DFT results

Hf4C3N [R-3m]; linear response in r2SCAN; electron-phonon coupling constant λ (r2SCAN) 0.31
Mn₃Fe₄(PO₄)₆ [P1̄]; r2SCAN+U; crystal density 3.63 g/cm³
PdGeTe4 [P2/m]; r2SCAN+rVV10; magnetic moment per atom 0.00 μ_B/atom
Cr₅Si (chromium silicide) [Cmmm]; DFT-PBEsol; formation energy per atom -0.20 eV per atom